Simulation summary

Q: What does HSE06 give for FeKSe2 (space group C2/c)?
A: The calculated lowest direct bandgap is 1.85 eV.

Task: estimate the HSE06 result for NbZrO4 (space group C2/m).
Answer: calculated lowest direct bandgap 1.70 eV and calculated fundamental gap including spin–orbit effects 1.40 eV

Q: What does r²SCAN+rVV10 give for MoSn3O6 (space group P21)?
A: The calculated lowest direct bandgap is 1.26 eV.

Task: estimate the HSE06 result for MnAlO3(OH) (space group Pm).
Answer: calculated lowest direct bandgap 3.24 eV

Task: estimate the r²SCAN+rVV10 result for SnBiCl5 (space group P21).
Answer: calculated lowest direct bandgap 3.11 eV

Task: estimate the r²SCAN+rVV10 result for Si3As4 (space group P-43m).
Answer: calculated lowest direct bandgap 0.73 eV

Q: What does HSE06 give for V3CaLi3O3H9F23 (space group P3)?
A: The calculated lowest direct bandgap is 5.77 eV, the mass per unit volume is 1.73 g cm⁻³ and the energy above the lowest-energy combination of other phases is 11 meV/atom.

Task: estimate the HSE06 result for RbAg(NO3)F (space group Pnn2).
Answer: calculated lowest direct bandgap 3.68 eV

Task: estimate the HSE06 result for InY4N5 (space group C2/m).
Answer: calculated lowest direct bandgap 2.19 eV

Task: estimate the HSE06 result for InTlSiF6 (space group P3m1).
Answer: calculated lowest direct bandgap 5.02 eV

Task: estimate the r²SCAN+rVV10 result for beryllium diphosphide (space group Pna21).
Answer: calculated lowest direct bandgap 1.97 eV

Task: estimate the HSE06 result for Ni4VO7B (space group P2/m).
Answer: calculated lowest direct bandgap 1.63 eV, mass per unit volume 5.55 g cm⁻³ and energy above the lowest-energy combination of other phases 50 meV/atom

Q: What does r²SCANh give for Ti3Na2Cl8 (space group R-3m)?
A: The calculated lowest direct bandgap is 2.21 eV, the mass per unit volume is 2.52 g cm⁻³ and the energy above the lowest-energy combination of other phases is 6 meV/atom.

Task: estimate the HSE06 result for TiAl3Na2Cs3F18 (space group Cm).
Answer: calculated lowest direct bandgap 6.73 eV

Task: estimate the SCAN result for BaBe2N2 (space group I4/mcm).
Answer: calculated lowest direct bandgap 1.62 eV

Task: estimate the HSE06 result for TcMoO5 (space group C2/c).
Answer: calculated lowest direct bandgap 1.48 eV